First-principles data

| Formula | Symmetry | Case | Functional | Remark | γ_surf [J/m²] |
|---|---|---|---|---|---|
| La3Ni4Si2 | C2/m, no. 12 | (010) facet, 8.0 Å thin film | HSE06 | doubtful: it includes the strain energy of another functional's geometry | 1.4 |
| BeHgS2 | Pmn21, no. 31 | (010) facet, 7.6 Å thin film | TM | doubtful: it includes the strain energy of another functional's geometry | 0.3 |
| Fe5Ga | C2/m, no. 12 | (100) facet, 6.9 Å thin film | HSE06 | doubtful: it includes the strain energy of another functional's geometry | 2.1 |
| PdCu2Sn2 | P-6m2, no. 187 | (11-20) facet, 8.8 Å thin film | r2SCAN+SOC | - | 0.7 |
| CdZn2SSe2 | I-4m2 | (100) surface, 6.0 Å film | PET-MAD-S 1.6+D3(BJ) (machine-learned potential) | - | 0.6 |
| Mg2LaZn4 | I4/mmm, no. 139 | (100) facet, 10.4 Å thin film | optB88-vdW | - | 1.3 |
| W4Mo4Cr | Fmmm | (001) surface, 13.2 Å film | PBEsol | - | 3.2 |
| SrIr4In6 | I-42m, no. 121 | (001) facet, 10.0 Å thin film | PBEsol | - | 1.4 |
| La3Mn2N5 | Immm | (010) surface, 7.5 Å film | PET-OMat-S (machine-learned potential) | not the ground state | 1.1 |
| Cs2PbCl2At2 | I4/mmm, no. 139 | (100) facet, 11.3 Å thin film | LDA | doubtful: it includes the strain energy of another functional's geometry | 0.2 |
| MnRh2Ga | Fm-3m, no. 225 | (110) facet, 6.3 Å thin film | PBEsol | - | 2.1 |
| CdNiF4 | Cmmm, no. 65 | (100) facet, 10.4 Å thin film | vdW-DF2 | doubtful: it includes the strain energy of another functional's geometry | 0.7 |